First-principles data

Ra2IBrF2 (P4mm); r2SCAN+rVV10 shifted to the HSE06 gap; refractive index n (λ → ∞): 1.83; optical permittivity ε_opt: 3.34; 589 nm refractive index: 1.86; optical birefringence (λ → ∞): 0.012; birefringence at 589 nm: 0.013; Abbe coefficient: 38
Li₅NIBr (Imm2); r2SCAN shifted to the HSE06 gap; refractive index n (λ → ∞): 1.91; optical permittivity ε_opt: 3.64; 589 nm refractive index: 1.98; optical birefringence (λ → ∞): 0.027; birefringence at 589 nm: 0.028; Abbe coefficient: 16
KTeF5 (Pbcm); r2SCAN shifted to the HSE06 gap; refractive index n (λ → ∞): 1.51; optical permittivity ε_opt: 2.27; 589 nm refractive index: 1.52; optical birefringence (λ → ∞): 0.050; birefringence at 589 nm: 0.053; Abbe coefficient: 51
BaSrMnSe₃ (Pnma); r2SCAN+rVV10 shifted to the HSE06 gap; refractive index n (λ → ∞): 2.34; optical permittivity ε_opt: 5.48; 589 nm refractive index: 2.49; optical birefringence (λ → ∞): 0.040; birefringence at 589 nm: 0.054; energy at which direct absorption first reaches 1 per micrometre: 3.04 eV
Sr₂AgWO₆ (C2/m); r2SCAN shifted to the HSE06 gap; refractive index n (λ → ∞): 2.54; optical permittivity ε_opt: 6.47; 589 nm refractive index: 3.09; optical birefringence (λ → ∞): 0.664; birefringence at 589 nm: 1.842; energy at which direct absorption first reaches 1 per micrometre: 2.01 eV
Sr₂NiTeO₆ (I4/m); r2SCAN+U shifted to the HSE06 gap; refractive index n (λ → ∞): 1.95; optical permittivity ε_opt: 3.80; 589 nm refractive index: 1.99; optical birefringence (λ → ∞): 0.014; birefringence at 589 nm: 0.015; Abbe coefficient: 33
Nd4Re2O11 (P42/n); r2SCAN shifted to the HSE06 gap; refractive index n (λ → ∞): 2.39; optical permittivity ε_opt: 5.71; 589 nm refractive index: 2.50; optical birefringence (λ → ∞): 0.071; birefringence at 589 nm: 0.213; energy at which direct absorption first reaches 1 per micrometre: 1.68 eV
Na₂CaCeTe₄ (P2/m); r2SCAN+rVV10 shifted to the HSE06 gap; refractive index n (λ → ∞): 2.69; optical permittivity ε_opt: 7.25; 589 nm refractive index: 3.66; optical birefringence (λ → ∞): 0.249; birefringence at 589 nm: 0.603; energy at which direct absorption first reaches 1 per micrometre: 1.60 eV